DFT results

compound  system  method  remark  F binding energy (positive if bound) relative to interstitial F 3.4 Å into amorphous Al2O3, Fermi level at the VBM of InAs [eV]  fluorine binding energy relative to the interstitial 3.4 Å inside amorphous Al2O3, with the Fermi level at the middle of the InAs band gap (positive if bound) [eV]  E_bind(F) referenced to F interstitial 3.4 Å deep in a-Al2O3, EF = EC of InAs, positive for binding [eV]
V_O–F complex near the interface of Al2O3 with In-terminated InAs(001)  0.4 Å into the amorphous Al2O3 from interface 1, the upper cation-terminated (001) face of InAs against Al2O3  hybrid DFT (HSE06)  one site in one model; includes a wider rearrangement of the stack; a lower structure may be missing; not checked against measurements  2.01  2.01  2.01